CuGa2O(SeO3)3 [Pmna] by r2SCAN meta-GGA -> m*$_{h}$,a 1.5 mₑ
ZrPdCuAl [P6$_{3}$mc, no. 186] by r2SCAN meta-GGA -> electric field gradient (EFG) V$_{zz}$ at zirconium nuclei -6.15 ×10²¹ V/m², EFG asymmetry (Zr) 0.00, magnitude of the Zr quadrupole coupling constant 26.2 MHz, maximum zirconium nuclear quadrupole resonance (NQR) frequency 7.85 MHz, electric field gradient (EFG) V$_{zz}$ at palladium nuclei 0.06 ×10²¹ V/m², EFG asymmetry (Pd) 0.00